At the SevenNet-l3i5+D3(BJ) (machine-learned potential) level, a two-dimensional crystal of InGaTe2 shows a formation energy of -0.20 eV per atom.